crystal; case; theory; remark; result
oxygen vacancy near the SiO2/Si(001) interface; 0.0 Å into the Si from interface 1, total charge 0, reaction: Si-Si + NH3 → Si-NH2 + H-Si; r2SCAN+rVV10 + transition-state theory with a kT/h prefactor; "one path at one site in one model; the bonds that change differ from those named; may include a change elsewhere in the stack; more than one step, with one saddle converged; not checked against measurements"; "order of magnitude, log10(k/s⁻¹), of the forward rate with zero-point vibrational energy correction at 125 °C -10.1; order of magnitude, log10(k/s⁻¹), of the forward rate with zero-point vibrational energy correction at 400 °C -0.5; log10(k_reverse [s⁻¹]) at 125 °C, incl. ZPE -4.2; log10(k_reverse [s⁻¹]) at 400 °C, incl. ZPE 3.0"
near-interfacial V_O in an amorphous HfO2/SiO2 bilayer, both layers amorphous; 2.0 Å into the amorphous HfO2 from interface 2, total charge +1, reaction: H in the O vacancy → the vacancy + H on a nearby anion; HSE06 + transition-state theory with a kT/h prefactor; "one path at one site in one model; not checked against measurements"; "order of magnitude, log10(k/s⁻¹), of the forward rate with zero-point vibrational energy correction at 125 °C -27.7; order of magnitude, log10(k/s⁻¹), of the forward rate with zero-point vibrational energy correction at 400 °C -10.9; log10(k_reverse [s⁻¹]) at 125 °C, incl. ZPE 4.5; log10(k_reverse [s⁻¹]) at 400 °C, incl. ZPE 8.1"
O dangling bond backed by one Al near the amorphous Al2O3/monolayer WSe2 interface; 1.1 Å into the amorphous Al2O3 from interface 2, total charge 0, reaction: O-H + H′2 → O-H′ + HH′; r2SCAN+rVV10 + transition-state theory with a kT/h prefactor; "one path at one site in one model; not checked against measurements"; "order of magnitude, log10(k/s⁻¹), of the forward rate with zero-point vibrational energy correction at 125 °C -11.8; order of magnitude, log10(k/s⁻¹), of the forward rate with zero-point vibrational energy correction at 400 °C -1.4; log10(k_reverse [s⁻¹]) at 125 °C, incl. ZPE -11.7; log10(k_reverse [s⁻¹]) at 400 °C, incl. ZPE -1.4"
O vacancy near the interface of SiO2 on polar GaN surfaces; 6.1 Å into the amorphous SiO2 from interface 1, the Ga face, (0001), of GaN against SiO2, total charge 0, reaction: Si-Si + H2 → Si-H + H-Si; r2SCAN + transition-state theory with a kT/h prefactor; "one path at one site in one model; may include a change elsewhere in the stack; not checked against measurements"; "order of magnitude, log10(k/s⁻¹), of the forward rate with zero-point vibrational energy correction at 125 °C -12.9; order of magnitude, log10(k/s⁻¹), of the forward rate with zero-point vibrational energy correction at 400 °C -2.1; log10(k_reverse [s⁻¹]) at 125 °C, incl. ZPE -33.7; log10(k_reverse [s⁻¹]) at 400 °C, incl. ZPE -14.4"
•Ga≡N3 defect near the interface of SiO2 on polar-face Al0.25Ga0.75N; 0.6 Å into the Al0.25Ga0.75N from interface 1, the metal face, (0001), of Al0.25Ga0.75N against SiO2, total charge 0, reaction: among the atoms of Ga• + H2S, a step that breaks Ga-O and S-H and forms Al-S, Ga-O and O-H; r2SCAN+rVV10 + transition-state theory with a kT/h prefactor; "one path at one site in one model; a more direct path may be much lower; not checked against measurements"; "order of magnitude, log10(k/s⁻¹), of the forward rate with zero-point vibrational energy correction at 125 °C 1.3; order of magnitude, log10(k/s⁻¹), of the forward rate with zero-point vibrational energy correction at 400 °C 6.3; log10(k_reverse [s⁻¹]) at 125 °C, incl. ZPE 0.1; log10(k_reverse [s⁻¹]) at 400 °C, incl. ZPE 5.6"
a C dangling bond (backed by three C) near the interface of SiO2 on diamond(111); 0.7 Å into the diamond from interface 1, total charge 0, reaction: C• + HF → C-F + H; HISS + transition-state theory with a kT/h prefactor; "one path at one site in one model; not checked against measurements"; "order of magnitude, log10(k/s⁻¹), of the forward rate with zero-point vibrational energy correction at 125 °C -27.4; order of magnitude, log10(k/s⁻¹), of the forward rate with zero-point vibrational energy correction at 400 °C -10.7; log10(k_reverse [s⁻¹]) at 125 °C, incl. ZPE -3.2; log10(k_reverse [s⁻¹]) at 400 °C, incl. ZPE 3.6"
regular Si-O bond near the HfO2/Si(001) interface; 0.4 Å into the Si from interface 1, the upper (001) face of Si against HfO2, total charge 0, reaction: among the atoms of Si-O + HF, a step that breaks Si-O, Hf-O, O-Hf, O-H, Hf-F, Hf-O, O-Hf, Hf-O and Hf-F and forms Si-F, O-H, O-Hf, O-Hf, Hf-O, Hf-O and O-Hf; r2SCAN + transition-state theory with a kT/h prefactor; "one path at one site in one model; a more direct path may be much lower; may include a change elsewhere in the stack; not checked against measurements"; "order of magnitude, log10(k/s⁻¹), of the forward rate with zero-point vibrational energy correction at 125 °C -18.8; order of magnitude, log10(k/s⁻¹), of the forward rate with zero-point vibrational energy correction at 400 °C -5.6; log10(k_reverse [s⁻¹]) at 125 °C, incl. ZPE 10.4; log10(k_reverse [s⁻¹]) at 400 °C, incl. ZPE 11.7"
near-interface oxygen vacancy in the Al2O3/In-terminated InP(001) stack; 1.1 Å into the amorphous Al2O3 from interface 1, the upper cation-terminated (001) face of InP against Al2O3, total charge +1, reaction: H in the O vacancy → the vacancy + H on a nearby anion; HISS + transition-state theory with a kT/h prefactor; "one path at one site in one model; not checked against measurements"; "order of magnitude, log10(k/s⁻¹), of the forward rate with zero-point vibrational energy correction at 125 °C -0.3; order of magnitude, log10(k/s⁻¹), of the forward rate with zero-point vibrational energy correction at 400 °C 5.3"
dangling bond of Ge3≡Ge• type near the Ge(001)/GeO2 interface; 1.5 Å into the Ge from interface 2, total charge 0, reaction: Ge• + HF → Ge-F + H; r2SCAN + transition-state theory with a kT/h prefactor; "one path at one site in one model; the released atom ends up bonded, not free; not checked against measurements"; "order of magnitude, log10(k/s⁻¹), of the forward rate with zero-point vibrational energy correction at 125 °C -4.3; order of magnitude, log10(k/s⁻¹), of the forward rate with zero-point vibrational energy correction at 400 °C 3.0; log10(k_reverse [s⁻¹]) at 125 °C, incl. ZPE 8.3; log10(k_reverse [s⁻¹]) at 400 °C, incl. ZPE 10.4"
oxygen vacancy near the HfO2/Ge(001) interface; 0.4 Å into the amorphous HfO2 from interface 1, the upper (001) face of Ge against HfO2, total charge 0, reaction: the O vacancy + H2 → 2 H on its cations; HISS + transition-state theory with a kT/h prefactor; "one path at one site in one model; the bonds that change differ from those named; not checked against measurements"; "order of magnitude, log10(k/s⁻¹), of the forward rate with zero-point vibrational energy correction at 125 °C -8.4; order of magnitude, log10(k/s⁻¹), of the forward rate with zero-point vibrational energy correction at 400 °C 0.5; log10(k_reverse [s⁻¹]) at 125 °C, incl. ZPE -14.1; log10(k_reverse [s⁻¹]) at 400 °C, incl. ZPE -2.8"
near-interfacial V_O in an amorphous Al2O3/SiO2 bilayer, both layers amorphous; 0.9 Å into the amorphous SiO2 from interface 1, total charge 0, reaction: Si-Si + HF → Si-F + H-Si; r2SCAN+rVV10 + transition-state theory with a kT/h prefactor; "one path at one site in one model; not checked against measurements"; "order of magnitude, log10(k/s⁻¹), of the forward rate with zero-point vibrational energy correction at 125 °C -8.2; order of magnitude, log10(k/s⁻¹), of the forward rate with zero-point vibrational energy correction at 400 °C 0.7; log10(k_reverse [s⁻¹]) at 125 °C, incl. ZPE -9.2; log10(k_reverse [s⁻¹]) at 400 °C, incl. ZPE 0.1"
an O vacancy near the interface of amorphous Hf0.5Zr0.5O2 on amorphous SiO2; 1.2 Å into the amorphous Hf0.5Zr0.5O2 from interface 1, total charge +2, reaction: H in the O vacancy + H on a nearby anion → the vacancy + H2; HSE06 + transition-state theory with a kT/h prefactor; "one path at one site in one model; may include a change elsewhere in the stack; not checked against measurements"; "order of magnitude, log10(k/s⁻¹), of the forward rate with zero-point vibrational energy correction at 125 °C -0.7; order of magnitude, log10(k/s⁻¹), of the forward rate with zero-point vibrational energy correction at 400 °C 5.1; log10(k_reverse [s⁻¹]) at 125 °C, incl. ZPE -1.0; log10(k_reverse [s⁻¹]) at 400 °C, incl. ZPE 4.9"